Formula & Symmetry & Functional & Result \\
\hline
AcPdPt$_2$Ga$_2$ & #164 & r2SCAN & Bader partial charge averaged over Ac sites 1.81 e; Bader partial charge averaged over Pd sites -0.27 e; Bader partial charge averaged over Pt sites -1.34 e; Bader partial charge averaged over Ga sites 0.57 e \\
Ag$_2$Te$_2$S$_5$ & #46 & r2SCAN+rVV10 & Bader partial charge averaged over Ag sites 0.45 e; Bader partial charge averaged over Te sites 1.20 e; Bader partial charge averaged over S sites -0.66 e \\
In$_3$CrO$_6$ & #148 & r2SCAN+U & Bader partial charge averaged over In sites 1.96 e; Bader partial charge averaged over Cr sites 1.88 e; Bader partial charge averaged over O sites -1.29 e \\
Sc$_4$Co$_4$Ge$_7$ & #139 & r2SCAN & Bader partial charge averaged over Sc sites 1.49 e; Bader partial charge averaged over Co sites -0.25 e; Bader partial charge averaged over Ge sites -0.71 e \\
Sr$_2$Pd$_2$Sb$_3$ & #63 & r2SCAN+rVV10 & Bader partial charge averaged over Sr sites 1.37 e; Bader partial charge averaged over Pd sites -0.53 e; Bader partial charge averaged over Sb sites -0.56 e \\
Li$_3$SrOsN$_3$ & #148 & r2SCAN & Bader partial charge averaged over Li sites 0.86 e; Bader partial charge averaged over Sr sites 1.46 e; Bader partial charge averaged over Os sites 0.93 e; Bader partial charge averaged over N sites -1.66 e \\
Li2NbO3 & C2/m & r2SCAN & Bader partial charge averaged over Li sites 0.90 e; Bader partial charge averaged over Nb sites 2.34 e; Bader partial charge averaged over O sites -1.38 e \\
HgSn$_4$Se$_8$ & #166 & r2SCAN+rVV10 & Bader partial charge averaged over Hg sites 0.40 e; Bader partial charge averaged over Sn sites 1.25 e; Bader partial charge averaged over Se sites -0.68 e \\